Calculations on the gas-phase abstraction Ni(EtCp)2 + H → Ni(cyclo[C(CHCH3)CHCHCHCH])(EtCp) + H2 with transition-state theory with Eckart tunneling on ωB97M-V//ωB97X-D3(BJ) (remark: not checked against measurements) yield a base-10 logarithm of the limiting high-pressure rate constant k∞ in cm³ molecule⁻¹ s⁻¹ at 100 °C of -19.8, a base-10 logarithm of the limiting high-pressure rate constant k∞ in cm³ molecule⁻¹ s⁻¹ at 200 °C of -18.1, a base-10 logarithm of the limiting high-pressure rate constant k∞ in cm³ molecule⁻¹ s⁻¹ at 300 °C of -16.9 and a base-10 logarithm of the limiting high-pressure rate constant k∞ in cm³ molecule⁻¹ s⁻¹ at 400 °C of -16.1.

Calculations on the gas-phase reaction Hf(CH3O)(MeCp)2(CH3) + SiH(NH2)3 → HfH(CH3O)(MeCp)2 + Si(CH3)(NH2)3 (second reactant: a molecular model of a hydride on nitride; surface modeled: silicon nitride) with transition-state theory with Eckart tunneling on r²SCAN-D4//ωB97X-D3(BJ) (remark: not checked against measurements) yield a base-10 logarithm of the limiting high-pressure rate constant k∞ in cm³ molecule⁻¹ s⁻¹ at 100 °C of -29.2, a base-10 logarithm of the limiting high-pressure rate constant k∞ in cm³ molecule⁻¹ s⁻¹ at 200 °C of -26.7, a base-10 logarithm of the limiting high-pressure rate constant k∞ in cm³ molecule⁻¹ s⁻¹ at 300 °C of -25.0 and a base-10 logarithm of the limiting high-pressure rate constant k∞ in cm³ molecule⁻¹ s⁻¹ at 400 °C of -23.8.

With transition-state theory with Eckart tunneling on ωB97M-V//ωB97X-D3(BJ), we obtain for the gas-phase addition MoO2(acac)2 + H2 → MoH(O)(acac)2(OH) (acac: acetylacetonate) (remark: not checked against measurements; may be far slower at low pressure) a base-10 logarithm of the limiting high-pressure rate constant k∞ in cm³ molecule⁻¹ s⁻¹ at 100 °C of -42.0, a base-10 logarithm of the limiting high-pressure rate constant k∞ in cm³ molecule⁻¹ s⁻¹ at 200 °C of -36.0, a base-10 logarithm of the limiting high-pressure rate constant k∞ in cm³ molecule⁻¹ s⁻¹ at 300 °C of -32.0 and a base-10 logarithm of the limiting high-pressure rate constant k∞ in cm³ molecule⁻¹ s⁻¹ at 400 °C of -29.1.

With transition-state theory with Eckart tunneling on r²SCAN-D4//ωB97X-D3(BJ), we obtain for the exchange reaction Si(CH3)3(N(CH3)2) (g) + Zn(C2H5)2 (g) → Si(CH2CH3)(CH3)2(N(CH3)2) (g) + Zn(C2H5)(CH3) (g) (remark: not checked against measurements) a base-10 logarithm of the limiting high-pressure rate constant k∞ in cm³ molecule⁻¹ s⁻¹ at 100 °C of -39.0, a base-10 logarithm of the limiting high-pressure rate constant k∞ in cm³ molecule⁻¹ s⁻¹ at 200 °C of -34.5, a base-10 logarithm of the limiting high-pressure rate constant k∞ in cm³ molecule⁻¹ s⁻¹ at 300 °C of -31.5 and a base-10 logarithm of the limiting high-pressure rate constant k∞ in cm³ molecule⁻¹ s⁻¹ at 400 °C of -29.4.

With transition-state theory with Eckart tunneling on ωB97M-V//ωB97X-D3(BJ), we obtain for the gas-phase silylation Mo(CH2CHCH2)Cp(CO)2 + Si2H6 → Mo(SiH3)Cp(CO)2 + SiH3CH2CHCH2 (remark: not checked against measurements) a base-10 logarithm of the limiting high-pressure rate constant k∞ in cm³ molecule⁻¹ s⁻¹ at 100 °C of -41.8, a base-10 logarithm of the limiting high-pressure rate constant k∞ in cm³ molecule⁻¹ s⁻¹ at 200 °C of -36.3, a base-10 logarithm of the limiting high-pressure rate constant k∞ in cm³ molecule⁻¹ s⁻¹ at 300 °C of -32.6 and a base-10 logarithm of the limiting high-pressure rate constant k∞ in cm³ molecule⁻¹ s⁻¹ at 400 °C of -30.0.

With transition-state theory with Eckart tunneling on PBE0-D3(BJ)//ωB97X-D3(BJ), we obtain for the gas-phase silylation CuI + SiH4 → Cu(SiH3) + HI (remark: not checked against measurements) a base-10 logarithm of the limiting high-pressure rate constant k∞ in cm³ molecule⁻¹ s⁻¹ at 100 °C of -22.8, a base-10 logarithm of the limiting high-pressure rate constant k∞ in cm³ molecule⁻¹ s⁻¹ at 200 °C of -19.8, a base-10 logarithm of the limiting high-pressure rate constant k∞ in cm³ molecule⁻¹ s⁻¹ at 300 °C of -18.0 and a base-10 logarithm of the limiting high-pressure rate constant k∞ in cm³ molecule⁻¹ s⁻¹ at 400 °C of -16.8.

With transition-state theory with Eckart tunneling on PW6B95-D3(BJ)//ωB97X-D3(BJ), we obtain for the oxidative addition reaction RhCl(PF3) + CH3CH2I → Rh(C2H5)ClI(PF3) in the gas phase (remark: the same calculation in ωB97M-V missed its lab check on rates; needs a change of spin, so may be far slower; overstated, as the saddle lies below the reactants; may be far slower at low pressure; backside and radical paths weren't searched) a log10 k_HPL (singlet pathway, T = 100 °C, k in cm³/molecule/s) of -9.7, a log10 k_HPL (singlet pathway, T = 200 °C, k in cm³/molecule/s) of -10.2, a log10 k_HPL (singlet pathway, T = 300 °C, k in cm³/molecule/s) of -11.1 and a log10 k_HPL (singlet pathway, T = 400 °C, k in cm³/molecule/s) of -11.8.

Calculations on the gas-phase silylation Ru(CH3)Cp(CO)2 + SiH4 → Ru(SiH3)(CH3)(CO)2 + CpH with transition-state theory with Eckart tunneling on r²SCAN-D4//ωB97X-D3(BJ) (remark: not checked against measurements; part of the path wasn't followed, so the barrier may be higher) yield a base-10 logarithm of the limiting high-pressure rate constant k∞ in cm³ molecule⁻¹ s⁻¹ at 100 °C of -33.5, a base-10 logarithm of the limiting high-pressure rate constant k∞ in cm³ molecule⁻¹ s⁻¹ at 200 °C of -29.1, a base-10 logarithm of the limiting high-pressure rate constant k∞ in cm³ molecule⁻¹ s⁻¹ at 300 °C of -26.2 and a base-10 logarithm of the limiting high-pressure rate constant k∞ in cm³ molecule⁻¹ s⁻¹ at 400 °C of -24.1.

With transition-state theory with Eckart tunneling on PW6B95-D3(BJ)//ωB97X-D3(BJ), we obtain for the gas-phase reaction HfCpCl3 + Si(NH2)4 → Hf(NH2)CpCl2 + SiCl(NH2)3 (second reactant: a molecular model of an amino group; surface modeled: silicon nitride) (remark: not checked against measurements; the pair has a much lower bound form, so the molecule may stay on the site instead; another of the model's groups binds in the highest saddle, which may lie too low; overstated, as the saddle lies below the reactants) a base-10 logarithm of the limiting high-pressure rate constant k∞ in cm³ molecule⁻¹ s⁻¹ at 100 °C of -15.0, a base-10 logarithm of the limiting high-pressure rate constant k∞ in cm³ molecule⁻¹ s⁻¹ at 200 °C of -14.8, a base-10 logarithm of the limiting high-pressure rate constant k∞ in cm³ molecule⁻¹ s⁻¹ at 300 °C of -15.1 and a base-10 logarithm of the limiting high-pressure rate constant k∞ in cm³ molecule⁻¹ s⁻¹ at 400 °C of -15.4.

With transition-state theory with Eckart tunneling on ωB97M-V//ωB97X-D3(BJ) (ωB97X-V for some structures), we obtain for the gas-phase conversion of NiCl2 to Ni(SiH3)Cl via silylation by Si2H6 with release of SiH3Cl (remark: not checked against measurements) a base-10 logarithm of the limiting high-pressure rate constant k∞ in cm³ molecule⁻¹ s⁻¹ at 100 °C of -20.7, a base-10 logarithm of the limiting high-pressure rate constant k∞ in cm³ molecule⁻¹ s⁻¹ at 200 °C of -19.1, a base-10 logarithm of the limiting high-pressure rate constant k∞ in cm³ molecule⁻¹ s⁻¹ at 300 °C of -18.1 and a base-10 logarithm of the limiting high-pressure rate constant k∞ in cm³ molecule⁻¹ s⁻¹ at 400 °C of -17.3.

With transition-state theory with Eckart tunneling on PW6B95-D3(BJ)//ωB97X-D3(BJ), we obtain for the gas-phase abstraction Ru(cymene)(tmm) + CH3 → Ru(cyclo[C(C(CH3)2)CHCHC(CH3)CHCH])(tmm) + CH4 (cymene: p-cymene, tmm: trimethylenemethane) (remark: not checked against measurements) a base-10 logarithm of the limiting high-pressure rate constant k∞ in cm³ molecule⁻¹ s⁻¹ at 100 °C of -16.1, a base-10 logarithm of the limiting high-pressure rate constant k∞ in cm³ molecule⁻¹ s⁻¹ at 200 °C of -15.6, a base-10 logarithm of the limiting high-pressure rate constant k∞ in cm³ molecule⁻¹ s⁻¹ at 300 °C of -15.2 and a base-10 logarithm of the limiting high-pressure rate constant k∞ in cm³ molecule⁻¹ s⁻¹ at 400 °C of -14.8.

Calculations on the gas-phase reaction WCl5 + HOSiH2OSiH2OH → W(OSiH2OSiH2OH)Cl4 + HCl (path: proton relay through the neighboring OH; second reactant: a molecular model of a pair of neighbouring silanols; surface modeled: silica) with transition-state theory with Eckart tunneling on ωB97M-V//ωB97X-D3(BJ) (remark: not checked against measurements; the direct proton transfer may be lower; overstated, as the saddle lies below the reactants; strong spin-orbit coupling is left out) yield a base-10 logarithm of the limiting high-pressure rate constant k∞ in cm³ molecule⁻¹ s⁻¹ at 100 °C of -11.5, a base-10 logarithm of the limiting high-pressure rate constant k∞ in cm³ molecule⁻¹ s⁻¹ at 200 °C of -12.6, a base-10 logarithm of the limiting high-pressure rate constant k∞ in cm³ molecule⁻¹ s⁻¹ at 300 °C of -13.3 and a base-10 logarithm of the limiting high-pressure rate constant k∞ in cm³ molecule⁻¹ s⁻¹ at 400 °C of -13.7.

With transition-state theory with Eckart tunneling on ωB97M-V//ωB97X-D3(BJ), we obtain for the gas-phase ligand exchange SiH3N(CH3)2 + SiH3N(CH3)2 → SiH2(N(CH3)2)2 + SiH4 (remark: not checked against measurements) a base-10 logarithm of the limiting high-pressure rate constant k∞ in cm³ molecule⁻¹ s⁻¹ at 100 °C of -26.6, a base-10 logarithm of the limiting high-pressure rate constant k∞ in cm³ molecule⁻¹ s⁻¹ at 200 °C of -24.5, a base-10 logarithm of the limiting high-pressure rate constant k∞ in cm³ molecule⁻¹ s⁻¹ at 300 °C of -23.0 and a base-10 logarithm of the limiting high-pressure rate constant k∞ in cm³ molecule⁻¹ s⁻¹ at 400 °C of -22.0.

Calculations on the gas-phase oxidative addition Rh(C2H4)(acac) + H2O → RhH(C2H4)(acac)(OH) (acac: acetylacetonate) with transition-state theory with Eckart tunneling on r²SCAN-D4//ωB97X-D3(BJ) (remark: the same calculation in ωB97M-V missed its lab check on rates; may be far slower at low pressure) yield a base-10 logarithm of the limiting high-pressure rate constant k∞ in cm³ molecule⁻¹ s⁻¹ at 100 °C of -11.0, a base-10 logarithm of the limiting high-pressure rate constant k∞ in cm³ molecule⁻¹ s⁻¹ at 200 °C of -11.5, a base-10 logarithm of the limiting high-pressure rate constant k∞ in cm³ molecule⁻¹ s⁻¹ at 300 °C of -11.8 and a base-10 logarithm of the limiting high-pressure rate constant k∞ in cm³ molecule⁻¹ s⁻¹ at 400 °C of -12.1.

With transition-state theory with Eckart tunneling on PW6B95-D3(BJ)//ωB97X-D3(BJ), we obtain for the gas-phase reaction CoCp(CO) + Si(CH3)(OSiH3)3 → Co(Si(OSiH3)3)(CH3)Cp(CO) (second reactant: a molecular model of a methyl; surface modeled: a low-k organosilicate) (remark: not checked against measurements; another of the model's groups binds in the highest saddle, which may lie too low; needs a change of spin, so may be far slower; a path in another spin may be far faster) a log10 k_HPL (singlet pathway, T = 100 °C, k in cm³/molecule/s) of -26.5, a log10 k_HPL (singlet pathway, T = 200 °C, k in cm³/molecule/s) of -24.7, a log10 k_HPL (singlet pathway, T = 300 °C, k in cm³/molecule/s) of -23.5 and a log10 k_HPL (singlet pathway, T = 400 °C, k in cm³/molecule/s) of -22.6.

Calculations on the gas-phase conversion of SiHCl3 to SiH3SiHCl2 via silylation by SiH4 with release of HCl with transition-state theory with Eckart tunneling on CCSD(T)//ωB97X-D3(BJ) (remark: not checked against measurements) yield a base-10 logarithm of the limiting high-pressure rate constant k∞ in cm³ molecule⁻¹ s⁻¹ at 100 °C of -49.4, a base-10 logarithm of the limiting high-pressure rate constant k∞ in cm³ molecule⁻¹ s⁻¹ at 200 °C of -41.6, a base-10 logarithm of the limiting high-pressure rate constant k∞ in cm³ molecule⁻¹ s⁻¹ at 300 °C of -36.5 and a base-10 logarithm of the limiting high-pressure rate constant k∞ in cm³ molecule⁻¹ s⁻¹ at 400 °C of -32.8.